Computed values

Li2TeIBr5 (space group Cm)
functional: rVV10
hole effective mass (harmonic mean over directions): 0.701 m_0
G_VRH: 8.31 GPa
VRH Young's modulus: 21.41 GPa
ω_max(Γ) of the simulation cell: 261.6 cm⁻¹
ΔH_mix relative to Li2TeI6 (P-31m) and Li2TeBr6 (P-31m): 2.514 meV per atom
Poisson's ratio (Voigt–Reuss–Hill average): 0.288

ordered Mg0.5Cd0.5S0.5Se0.5 (space group P3m1), under 3 GPa pressure
functional: DFT-PBEsol
hole effective mass (harmonic mean over directions): 0.511 m_0

Ag3NbS4 (space group I-43m)
functional: r2SCAN+rVV10
hole effective mass (harmonic mean over directions): 0.958 m_0

Pb7SSe5Te (space group R3m)
functional: DFT-PBEsol
remark: doubtful: the gap is so narrow that the bands may be inverted
hole effective mass (harmonic mean over directions): 0.096 m_0